First-principles data

Q: What does r2SCAN+rVV10 and r2SCAN give for BiSbO3 (Pnnm, orthorhombic)?
A: The phonon frequency ω of the mode with the highest Raman intensity is 196 cm⁻¹, the area % of the strongest Raman peak is 29, the absolute Raman scattering efficiency of the strongest line is 980 ×10⁻⁹ per cm per sr, the differential Raman cross section per unit volume summed over all lines is 3400 ×10⁻⁹ per cm per sr and the average electronic dielectric constant is 5.17.

Task: estimate the r2SCAN meta-GGA result for Zr2O(PO4)2 (zirconium oxide phosphate) (Cmce, orthorhombic).
Answer: phonon frequency ω of the mode with the highest Raman intensity 1112 cm⁻¹, area % of the strongest Raman peak 23, absolute Raman scattering efficiency of the strongest line 100 ×10⁻⁹ per cm per sr, differential Raman cross section per unit volume summed over all lines 430 ×10⁻⁹ per cm per sr and average electronic dielectric constant 3.30

Q: What does r2SCAN meta-GGA give for SnZrO4 (I-4m2, tetragonal)?
A: The phonon frequency ω of the mode with the highest Raman intensity is 522 cm⁻¹, the area % of the strongest Raman peak is 24, the absolute Raman scattering efficiency of the strongest line is 97 ×10⁻⁹ per cm per sr, the differential Raman cross section per unit volume summed over all lines is 410 ×10⁻⁹ per cm per sr and the average electronic dielectric constant is 3.94.

Task: estimate the r2SCAN+rVV10 and r2SCAN result for Sr3Ba3As4P2 (P-62m, hexagonal).
Answer: phonon frequency ω of the mode with the highest Raman intensity 241 cm⁻¹, area % of the strongest Raman peak 41, absolute Raman scattering efficiency of the strongest line 2000 ×10⁻⁹ per cm per sr, differential Raman cross section per unit volume summed over all lines 4900 ×10⁻⁹ per cm per sr and average electronic dielectric constant 7.12

Q: What does r2SCAN meta-GGA give for ordered Ba0.5Sr0.5CuSeF (P4mm, tetragonal)?
A: The phonon frequency ω of the mode with the highest Raman intensity is 97 cm⁻¹, the area % of the strongest Raman peak is 49, the absolute Raman scattering efficiency of the strongest line is 810 ×10⁻⁹ per cm per sr, the differential Raman cross section per unit volume summed over all lines is 1600 ×10⁻⁹ per cm per sr and the average electronic dielectric constant is 5.42.

Task: estimate the r2SCAN meta-GGA result for NiAs-type SnCu (P6_3/mmc, hexagonal).
Answer: phonon frequency ω of the mode with the highest Raman intensity 112 cm⁻¹

Task: estimate the r2SCAN meta-GGA result for HgNd2O4 (C2/m, monoclinic).
Answer: phonon frequency ω of the mode with the highest Raman intensity 639 cm⁻¹, area % of the strongest Raman peak 31, absolute Raman scattering efficiency of the strongest line 490 ×10⁻⁹ per cm per sr, differential Raman cross section per unit volume summed over all lines 1600 ×10⁻⁹ per cm per sr and average electronic dielectric constant 4.38

Q: What does r2SCAN meta-GGA give for HgAg4Ge2S7 (Cc, monoclinic)?
A: The phonon frequency ω of the mode with the highest Raman intensity is 357 cm⁻¹, the area % of the strongest Raman peak is 9, the absolute Raman scattering efficiency of the strongest line is 1600 ×10⁻⁹ per cm per sr, the differential Raman cross section per unit volume summed over all lines is 17000 ×10⁻⁹ per cm per sr and the average electronic dielectric constant is 7.19.

Q: What does r2SCAN meta-GGA give for sulvanite-type copper tantalum sulfide?
A: The phonon frequency ω of the mode with the highest Raman intensity is 420 cm⁻¹, the area % of the strongest Raman peak is 47, the absolute Raman scattering efficiency of the strongest line is 1300 ×10⁻⁹ per cm per sr, the differential Raman cross section per unit volume summed over all lines is 2800 ×10⁻⁹ per cm per sr and the average electronic dielectric constant is 5.81.

Q: What does r2SCAN meta-GGA give for Ag2Ba2TeSeF2 (P4mm, tetragonal)?
A: The phonon frequency ω of the mode with the highest Raman intensity is 70 cm⁻¹, the area % of the strongest Raman peak is 44, the absolute Raman scattering efficiency of the strongest line is 550 ×10⁻⁹ per cm per sr, the differential Raman cross section per unit volume summed over all lines is 1200 ×10⁻⁹ per cm per sr and the average electronic dielectric constant is 5.37.

Task: estimate the r2SCAN+rVV10 and r2SCAN result for Mg5SrSb4 (P-3m1, trigonal).
Answer: phonon frequency ω of the mode with the highest Raman intensity 123 cm⁻¹, area % of the strongest Raman peak 46, absolute Raman scattering efficiency of the strongest line 2000 ×10⁻⁹ per cm per sr, differential Raman cross section per unit volume summed over all lines 4300 ×10⁻⁹ per cm per sr and average electronic dielectric constant 9.72

Q: What does r2SCAN meta-GGA give for AlHfCo2 (Fm-3m, cubic)?
A: The phonon frequency ω of the mode with the highest Raman intensity is 223 cm⁻¹.

Task: estimate the r2SCAN+rVV10 and r2SCAN result for ordered Sn0.75Ge0.25Se (Pm, monoclinic).
Answer: phonon frequency ω of the mode with the highest Raman intensity 134 cm⁻¹, area % of the strongest Raman peak 13, absolute Raman scattering efficiency of the strongest line 20000 ×10⁻⁹ per cm per sr, differential Raman cross section per unit volume summed over all lines 150000 ×10⁻⁹ per cm per sr and average electronic dielectric constant 14.70

Task: estimate the r2SCAN meta-GGA result for La3GaO6 (Cmc21).
Answer: phonon frequency ω of the mode with the highest Raman intensity 357 cm⁻¹, area % of the strongest Raman peak 11, absolute Raman scattering efficiency of the strongest line 55 ×10⁻⁹ per cm per sr, differential Raman cross section per unit volume summed over all lines 490 ×10⁻⁹ per cm per sr and average electronic dielectric constant 4.02

Q: What does r2SCAN meta-GGA give for Nb7LaO19 (P321, trigonal)?
A: The phonon frequency ω of the mode with the highest Raman intensity is 143 cm⁻¹, the area % of the strongest Raman peak is 10, the absolute Raman scattering efficiency of the strongest line is 270 ×10⁻⁹ per cm per sr, the differential Raman cross section per unit volume summed over all lines is 2800 ×10⁻⁹ per cm per sr and the average electronic dielectric constant is 5.85.

Q: What does r2SCAN meta-GGA give for Ba2Te2O5 (Pm, monoclinic)?
A: The phonon frequency ω of the mode with the highest Raman intensity is 631 cm⁻¹, the area % of the strongest Raman peak is 25, the absolute Raman scattering efficiency of the strongest line is 380 ×10⁻⁹ per cm per sr, the differential Raman cross section per unit volume summed over all lines is 1500 ×10⁻⁹ per cm per sr and the average electronic dielectric constant is 3.92.

Q: What does r2SCAN meta-GGA give for Y3CuSnS7 (P63)?
A: The phonon frequency ω of the mode with the highest Raman intensity is 348 cm⁻¹, the area % of the strongest Raman peak is 51, the absolute Raman scattering efficiency of the strongest line is 3300 ×10⁻⁹ per cm per sr, the differential Raman cross section per unit volume summed over all lines is 6500 ×10⁻⁹ per cm per sr and the average electronic dielectric constant is 7.07.

Task: estimate the r2SCAN meta-GGA result for AlSrON (Pca2_1, orthorhombic).
Answer: phonon frequency ω of the mode with the highest Raman intensity 623 cm⁻¹, area % of the strongest Raman peak 23, absolute Raman scattering efficiency of the strongest line 53 ×10⁻⁹ per cm per sr, differential Raman cross section per unit volume summed over all lines 230 ×10⁻⁹ per cm per sr and average electronic dielectric constant 3.86

Task: estimate the r2SCAN meta-GGA result for LaB2O4F (Pbca, orthorhombic).
Answer: phonon frequency ω of the mode with the highest Raman intensity 398 cm⁻¹, area % of the strongest Raman peak 10, absolute Raman scattering efficiency of the strongest line 16 ×10⁻⁹ per cm per sr, differential Raman cross section per unit volume summed over all lines 160 ×10⁻⁹ per cm per sr and average electronic dielectric constant 2.95

Task: estimate the r2SCAN meta-GGA result for Zn3Al2S6 (R3).
Answer: phonon frequency ω of the mode with the highest Raman intensity 177 cm⁻¹, area % of the strongest Raman peak 27, absolute Raman scattering efficiency of the strongest line 150 ×10⁻⁹ per cm per sr, differential Raman cross section per unit volume summed over all lines 550 ×10⁻⁹ per cm per sr and average electronic dielectric constant 4.91

Task: estimate the r2SCAN meta-GGA result for Bi2Al4O9 (Pbam).
Answer: phonon frequency ω of the mode with the highest Raman intensity 106 cm⁻¹, area % of the strongest Raman peak 28, absolute Raman scattering efficiency of the strongest line 290 ×10⁻⁹ per cm per sr, differential Raman cross section per unit volume summed over all lines 1000 ×10⁻⁹ per cm per sr and average electronic dielectric constant 3.95

Task: estimate the r2SCAN meta-GGA result for Sr5B3O9Cl (C222_1, orthorhombic).
Answer: phonon frequency ω of the mode with the highest Raman intensity 920 cm⁻¹, area % of the strongest Raman peak 18, absolute Raman scattering efficiency of the strongest line 15 ×10⁻⁹ per cm per sr, differential Raman cross section per unit volume summed over all lines 81 ×10⁻⁹ per cm per sr and average electronic dielectric constant 2.93

Task: estimate the r2SCAN meta-GGA result for frankdicksonite (barium fluoride).
Answer: phonon frequency ω of the mode with the highest Raman intensity 243 cm⁻¹, area % of the strongest Raman peak 100, absolute Raman scattering efficiency of the strongest line 39 ×10⁻⁹ per cm per sr, differential Raman cross section per unit volume summed over all lines 39 ×10⁻⁹ per cm per sr and average electronic dielectric constant 2.27
Experimentally, it has an electronic permittivity of 2.17 (fluorite, 298 K).